{"compound": "HF2⁻ attack with Si–N bond breaking at the Si(NH2)2-NH site of a Si(NH2)2NH(SiH2NH)3 ring cluster representing silicon nitride in aqueous medium", "system": "1 M etchant, 3 more waters treated explicitly, associative channel", "method": "LC-ωPBE-D3(BJ)/SMD//B3LYP-D4", "remark": "this method missed its lab check", "product-complex free energy at 25 °C, referenced to the free reactants [kJ/mol]": -45.5}
{"compound": "In-O bond cleavage of the In(OH)2(H2O)-OSn(OH)3 cluster for an oxide of In, Ga, Zn or Sn such as IGZO or ITO, by HF in aqueous solution", "system": "3 additional explicit waters, etchant concentration 1 mol/L, via initial coordination of the entering group to the metal", "method": "PBE0-D3(BJ)/SMD//B3LYP-D4", "remark": "this method missed its lab check; a structure keeps a stray imaginary mode; includes the metal's uptake of water; the metal may hold too few waters; forms with a further bridge, which can be much lower, were left out", "product-complex free energy at 25 °C, referenced to the free reactants [kJ/mol]": -72.3}
{"compound": "the aqueous cleavage of the Si-N bond of Si(NH2)3-N(SiH3)2 (a cluster model of silicon nitride) by water (helped by acetic acid)", "system": "3 further explicit waters, etchant at 1 mol/L, associative path", "method": "LC-ωPBE-D3(BJ)/SMD//B3LYP-D4", "remark": "this method missed its lab check", "product-complex free energy at 25 °C, referenced to the free reactants [kJ/mol]": -85.6}
{"compound": "the aqueous cleavage of the Si-Ge bond of SiF3-Ge(SiH3)3 (a cluster model of SiGe) by OH⁻", "system": "3 further explicit waters, etchant at 1 mol/L, associative path", "method": "PBE0-D3(BJ)/SMD//B3LYP-D4", "remark": "this method missed its lab check", "product-complex free energy at 25 °C, referenced to the free reactants [kJ/mol]": -131.3}
{"compound": "cleavage of the Zr–O bond by aqueous F⁻ in the Zr(OH)3-OZr(OH)3 cluster model of ZrO2", "system": "+1 explicit H₂O, etchant 1 mol/L, metal coordinates the incoming group first", "method": "PBE0-D3(BJ)/SMD//B3LYP-D4", "remark": "this method missed its lab check; includes the metal's uptake of water; the metal may hold too few waters; with so few waters the separated reactants lie too high, so the etchant seems too reactive; forms with a further bridge, which can be much lower, were left out", "product-complex free energy at 25 °C, referenced to the free reactants [kJ/mol]": -35.6}
{"compound": "aqueous cleavage of the Si-Sb bond of SiF3-SbH2 (a cluster model of antimony-doped silicon) by HF", "system": "1 M etchant, 3 more waters treated explicitly, associative channel", "method": "LC-ωPBE-D3(BJ)/SMD//B3LYP-D4", "remark": "this method missed its lab check", "product-complex free energy at 25 °C, referenced to the free reactants [kJ/mol]": -69.8}
{"compound": "Si–O bond cleavage in SiF3-OSi(OH)3 (a cluster model of SiO2) by OH⁻ in aqueous solution", "system": "1 extra explicit H2O, etchant concentration 1 mol/L, stepwise via adduct", "method": "r²SCAN-D4/SMD//B3LYP-D4", "remark": "this method missed its lab check; with so few waters the separated reactants lie too high, so the etchant seems too reactive", "product-complex free energy at 25 °C, referenced to the free reactants [kJ/mol]": -108.8}
{"compound": "Si-N bond cleavage in Si(OH)F2-NHSiH3 (silicon nitride cluster model) by HO2⁻ in water, O-O bond of HO2⁻ retained", "system": "1 M etchant, 3 more waters treated explicitly, associative channel", "method": "ωB97M-V/C-PCM//B3LYP-D4", "remark": "this method missed its lab check", "product-complex free energy at 25 °C, referenced to the free reactants [kJ/mol]": -61.3}
{"compound": "the aqueous cleavage of the Si-N bond of SiF2-NH in the ring SiF2NH(SiH2NH) (a cluster model of silicon nitride) by HF2⁻", "system": "3 further explicit waters, etchant at 1 mol/L, associative path", "method": "PBE0-D3(BJ)/SMD//B3LYP-D4", "remark": "this method missed its lab check", "product-complex free energy at 25 °C, referenced to the free reactants [kJ/mol]": -136.0}
{"compound": "the aqueous cleavage of the In-N bond of In(OH)2(H2O)-NH2 (a cluster model of InN) by HF", "system": "3 further explicit waters, etchant at 1 mol/L, a path on which the metal first binds the new group", "method": "ωB97M-V/C-PCM//B3LYP-D4", "remark": "this method missed its lab check; includes the metal's uptake of water; the metal may hold too few waters", "product-complex free energy at 25 °C, referenced to the free reactants [kJ/mol]": -29.1}
{"compound": "aqueous cleavage of the Si-B bond of SiF3-BH3⁻ (a cluster model of boron-doped silicon) by water", "system": "extra explicit H2O: 3, medium: pure water, mechanism: associative", "method": "ωB97M-V/SMD//B3LYP-D4", "remark": "this method missed its lab check", "product-complex free energy at 25 °C, referenced to the free reactants [kJ/mol]": -33.3}
{"compound": "SiF3-BH3⁻ Si-B bond cleaved by HF2⁻ in water (cluster model of boron-doped silicon)", "system": "1 M etchant, 3 more waters treated explicitly, associative channel", "method": "DLPNO-CCSD(T)/CBS//B3LYP-D4 plus ωB97M-V/SMD solvation", "remark": "this method missed its lab check; continuum solvation is poor at so high a charge", "product-complex free energy at 25 °C, referenced to the free reactants [kJ/mol]": -93.0}
{"compound": "Si–Si bond scission in Si(OH)3-Si(OH)3 (Si cluster model) by aqueous OH⁻", "system": "1 M etchant, 3 more waters treated explicitly, associative channel", "method": "r²SCAN-D4/SMD//B3LYP-D4", "remark": "this method missed its lab check", "product-complex free energy at 25 °C, referenced to the free reactants [kJ/mol]": -166.4}
{"compound": "aqueous reaction of HF2⁻ and NH4⁺ with SiH(OH)2-NHSiH3 (a model cluster for Si3N4) that breaks the Si–N bond", "system": "3 additional explicit water molecules, 1 M preassociated etchant, associative pathway", "method": "PBE0-D3(BJ)/SMD//B3LYP-D4", "remark": "this method missed its lab check", "product-complex free energy at 25 °C, referenced to the free reactants [kJ/mol]": -26.2}
{"compound": "the aqueous cleavage of the Hf-O bond of Hf(OH)3-OHf(OH)3 (a cluster model of HfO2) by H2O2 (keeping its O-O bond)", "system": "3 further explicit waters, etchant at 1 mol/L, a path on which the metal first binds the new group", "method": "r²SCAN-D4/SMD//B3LYP-D4", "remark": "this method missed its lab check; includes the metal's uptake of water; the metal may hold too few waters; forms with a further bridge, which can be much lower, were left out", "product-complex free energy at 25 °C, referenced to the free reactants [kJ/mol]": -92.7}
{"compound": "aqueous cleavage of the B-O bond of B(OH)2-OPO(OH)2 (a cluster model of borophosphosilicate glass) by H3PO4", "system": "1 M etchant, 3 more waters treated explicitly, associative channel", "method": "ωB97M-V/C-PCM//B3LYP-D4", "remark": "this method missed its lab check", "product-complex free energy at 25 °C, referenced to the free reactants [kJ/mol]": 3.7}